Computed values

| Formula | Symmetry | System | experiment | Functional | Remark | Electron effective mass [electron masses] |
|---|---|---|---|---|---|---|
| VS2H | R3m | - | - | HSE06+D3(BJ) | - | 0.76 |
| monoclinic BiSeI | P2_1/m | biaxially strained by +1% in the (100) plane, cell otherwise fixed | - | rev-vdW-DF2 | - | 0.22 |
| triclinic C18H10Cl2O2Se2 | P-1 | - | - | r2SCAN+D3(BJ) | doubtful | 5.34 |
| KTaO3 | Pm-3m | +1% biaxial strain in the (110) plane | unstrained KTaO3 (perovskite, Pm-3m): electron mass 0.69 m_e | GLLB-SC | - | 0.53 |